| formula | space group | system | method | remark | result |
|---|---|---|---|---|---|
| Sr$_{5}$Al$_{2}$As$_{6}$(010) surface | Pbam, no. 55 | Sr termination above As, from the bulk band edges | HSE06 | - | E$_{vac}$ − E$_{VBM}$ 1.99 eV |
| Sr3Sc2O5Te | P4/mmm | (102) surface, ending in half a plane of Sr over O, from the bulk band edges | HSE06 | - | conduction band minimum below the vacuum level 0.40 eV |
| aragonite CaCO3 | Pnma | Y on Ca's site, in the growth that favours it most | r²SCAN with HSE06 band edges | further charges may be stable | formation energy at the VBM for charge state +1 -2.82 eV; formation energy at the VBM for charge state 0 2.31 eV; formation energy at the VBM for charge state -1 5.87 eV |
| bixbyite scandium oxide | - | interstitial ruthenium diffusion, charge state +2 | HSE06 | At the highest saddle the closed shell isn't the lowest electronic state; If the spin changes on the way, to 2 unpaired electrons, the barrier in r2SCAN could be as low as 3.01 eV; If the spin changes on the way, to 2 unpaired electrons, the barrier in HSE06 could be as low as 3.08 eV | migration barrier in all three dimensions 3.71 eV |
| Cs$_{2}$RbInP$_{2}$ | Ibam, no. 72 | phosphorus vacancy | r²SCAN+rVV10 with HSE06 band edges | - | zero-phonon transition energy for hole capture by the q = 0 defect 1.27 eV; relaxation energy E$_{rel}$ (hole capture, initial charge 0) 0.22 eV; mean phonon energy E$_{ph}$ for capture of a hole by the 0 charge state 18 meV; lower-bound Huang-Rhys factor for capture of a hole by the defect with charge 0 12.3; classical nonradiative hole-trapping barrier (defect charge 0 before capture) 1.26 eV; photoluminescence peak energy for radiative recombination of a valence-band hole with the defect in charge state 0 1.05 eV |
| cadmium germanium nitride | I-42d, no. 122 | cadmium vacancy | HSE06 | - | (2-/1-) charge transition level above the VBM 1.22 eV; (2-/1-) charge transition level below the CBM 0.80 eV |
| rock salt vanadium nitride | - | Bi as a dilute alloying solute | r2SCAN | it replaces V | heat of solution ΔH$_{sol}$ at the solubility limit 6.77 eV; solute-induced volume change 15.7 Å³ per solute atom |
| chalcopyrite silver indium sulfide | - | iron dopant on an indium site | r²SCAN with HSE06 band edges | - | (1-/0) charge transition level above the VBM 1.39 eV; (1-/0) charge transition level below the CBM 0.08 eV |